We ran HSE06 on a Si dangling bond (backed by three Si, a centre of the Pb family) with added S near the interface of Si$_{4}$O$_{5}$N$_{2}$ on (001)-oriented Si (z = 0.9 Å into Si, with z = 0 at interface 1) (remark: one site in one model; one charge is only metastable; a lower structure may be missing; the passivant also bonds to other atoms; a nearby site is lower; a lower state of another sort isn't counted; includes a wider rearrangement of the stack; this method missed its lab check) and found that its energy of the +1/0 charge transition level above the valence-band maximum of silicon is 1.62 eV. We ran HSE06 on antimony replacing aluminum in alpha-Al$_{2}$O$_{3}$ (charge +1, spin 1/2, about C3 symmetry, nucleus: O with 3 Al at 1.89 to 2.03 Å and 1 Sb at 2.11 Å, 2.11 Å from the atom with the most spin, mean of 3 alike) (remark: this charge is never the stable one) and found that its isotropic hyperfine parameter a for ¹⁷O is -28.9 MHz, its anisotropic ¹⁷O hyperfine coupling constant b (A∥ = a + 2b) is -7.84 MHz, its C$_{Q}$(¹⁷O) is 2.72 MHz, its asymmetry of the EFG tensor is 0.72, its net spin within the atom's Voronoi cell is 0.044 electrons and its s-projected spin magnetization within the atom's PAW sphere is 0.003 electrons.